First-principles data

cubic Y2O3 in Ia-3, Si on Y's site, on the Y site with 6 O neighbours at a mean 2.28 Å, net spin 1 μB at charge 0 and 0 μB at charge -1, in a metastable form at charge -1 by DD-r2SCAN (remark: one charge is never the lowest (negative U)) → generalized coordinate change ΔQ, charge states 0/-1 2.51 amu^½ Å, largest atomic displacement between the 0 and -1 charge states 0.15 Å
rock salt magnesium oxide, Co-for-Mg substitution (Co_Mg), spin state with total moment 1 μB for defect charge +2 and 0 μB for defect charge +1 by HISS (remark: the spin is unsure) → generalized coordinate change ΔQ, charge states +2/+1 1.00 amu^½ Å, largest atomic displacement between the +2 and +1 charge states 0.07 Å
2H-WSe2 in P63/mmc, vacancy of W, net spin 2 μB at charge 0 and 3 μB at charge -1, in a metastable form at charge 0 by HISS (remark: the spin is unsure) → generalized coordinate change ΔQ, charge states 0/-1 4.20 amu^½ Å, largest atomic displacement between the 0 and -1 charge states 0.16 Å
wurtzite gallium nitride, interstitial F adjacent to interstitial H (F_i–H_i), μ_tot(q = +1) = 1 μB, μ_tot(q = 0) = 0 μB, q = 0 in a metastable atomic configuration by HSE06 (remark: the same atoms are lower as another defect) → generalized coordinate change ΔQ, charge states +1/0 5.24 amu^½ Å, largest atomic displacement between the +1 and 0 charge states 0.57 Å
quartz (silica) in P3_221, P-for-Si substitution adjacent to a Si-site vacancy (P_Si–V_Si), μ_tot(q = 0) = 1 μB, μ_tot(q = -1) = 0 μB, q = -1 in a metastable atomic configuration by HSE06 → generalized coordinate change ΔQ, charge states 0/-1 6.88 amu^½ Å, largest atomic displacement between the 0 and -1 charge states 1.00 Å
anatase (titanium dioxide), Zn-for-Ti substitution (Zn_Ti), spin state with total moment 2 μB for defect charge +2 and 1 μB for defect charge +1 by HISS (remark: the same atoms are lower as another defect) → generalized coordinate change ΔQ, charge states +2/+1 2.42 amu^½ Å, largest atomic displacement between the +2 and +1 charge states 0.18 Å
wurtzite zinc oxide in P6_3mc, Sb-for-Zn substitution (Sb_Zn), spin state with total moment 1 μB for defect charge +2 and 0 μB for defect charge +1 by HSE06 (remark: one charge is never the lowest (negative U)) → generalized coordinate change ΔQ, charge states +2/+1 4.43 amu^½ Å, largest atomic displacement between the +2 and +1 charge states 0.28 Å
interstitial O near the interface of amorphous HfO2 on amorphous Al2O3, 5.1 Å into the amorphous Al2O3 from interface 2, bonded to 2 O at charge +2, bonded to 3 Al at charge -2 by HSE06 (remark: one site in one model; the glass itself may hold the carrier; the defect moves or rebonds away from this site; its depth differs with its charge; this method missed its lab check; includes rebonding) → offset ΔQ of the potential energy minima in the configuration coordinate diagram, +2/0 19.1 amu^½ Å
alpha-Al2O3 in R-3c, Pt on Al's site, net spin 0 μB at charge +1 and 1 μB at charge 0 by HSE06 → generalized coordinate change ΔQ, charge states +1/0 1.65 amu^½ Å, largest atomic displacement between the +1 and 0 charge states 0.20 Å
ordered Hf0.5Zr0.5O2 in Pc, S-for-O substitution (S_O), O position, neighbour shell 2 Hf + 2 Zr averaging 2.19 Å, spin moment 1 μB at q = +5, 0 μB at q = +4, metastable at q = +5 by HSE06 (remark: it has rearranged away from the named sites; one charge is never the lowest (negative U); an unsure charge correction; a lower structure may be missing) → generalized coordinate change ΔQ, charge states +5/+4 2.70 amu^½ Å, largest atomic displacement between the +5 and +4 charge states 0.16 Å
Zn_Si defect near the interface between amorphous SiO2 and the amorphous InGaZnO4 beneath it, 0.8 Å from interface 2 in a-SiO2, coordinated by 4 O by HSE06 (remark: one site in one model; a metastable level; includes a wider rearrangement of the stack; involves a charge at which the stack's own anions bond to each other; not converged with the cell's size; this method missed its lab check; includes rebonding) → offset ΔQ of the potential energy minima in the configuration coordinate diagram, 0/-1 24.0 amu^½ Å
wurtzite aluminum nitride in P6_3mc, S-for-N substitution (S_N), spin state with total moment 0 μB for defect charge +1 and 1 μB for defect charge 0 by HISS → generalized coordinate change ΔQ, charge states +1/0 1.87 amu^½ Å, largest atomic displacement between the +1 and 0 charge states 0.21 Å